Q: What does r²SCAN give for Y₂MgRh₄Sn₃ (space group P4̄m2)?
A: The width of hyperbolic range is 0.00 eV and the mean interband ε2 from 800 to 2500 nm is 33.

Q: What does r²SCAN give for Sr₅Pd₂Zn₅ (space group C2/m)?
A: The width of hyperbolic range is 0.00 eV and the mean interband ε2 from 800 to 2500 nm is 39.

Q: What does r²SCAN give for Y₂Pd₄Ga₅ (space group Fmmm)?
A: The width of hyperbolic range is 0.00 eV and the mean interband ε2 from 800 to 2500 nm is 40.

Task: estimate the r²SCAN result for SrCa₂Pd₆PtB₂ (space group R3̄m).
Answer: width of hyperbolic range 0.00 eV and mean interband ε2 from 800 to 2500 nm 42

Q: What does r²SCAN give for Ca₈Cu₂Al (space group C2/m)?
A: The width of hyperbolic range is 0.00 eV and the mean interband ε2 from 800 to 2500 nm is 41.

Q: What does r²SCAN give for Ca2Zn3Al (space group Cm)?
A: The width of hyperbolic range is 0.00 eV and the mean interband ε2 from 800 to 2500 nm is 40.

Q: What does r²SCAN give for Sc5Ga2Sn2 (space group Cmce)?
A: The width of hyperbolic range is 0.00 eV and the mean interband ε2 from 800 to 2500 nm is 37.

Task: estimate the r²SCAN result for CaPdGa₅ (space group P4/mmm).
Answer: width of hyperbolic range 0.00 eV and mean interband ε2 from 800 to 2500 nm 48